With DFT-r2SCAN, we obtain for an In atom (bonded to 4 O; 2.51 Å from the defect) at an O vacancy holding one H (charge +1; as H on metal; the missing O was bonded to 1 In, 1 Ga and 1 Zn; nearest metals Ga at 1.6 Å, Zn at 2.1 Å, In at 2.5 Å, Zn at 3.0 Å and In at 3.6 Å) in reduced-density amorphous InGaZnO₄ (ρ = 5.24 g cm⁻³) (remark: such values missed their lab check, which had only other elements; a learned potential made the glass; the sign means little, as η is near 1) a ¹¹⁵In C_Q of 377 MHz and a η (EFG) of 0.97.